Zn2Al2InMnS8 in C2/m / BLYP (remark: doubtful: it includes the strain energy of another functional's geometry) / formation energy: -0.81 eV per atom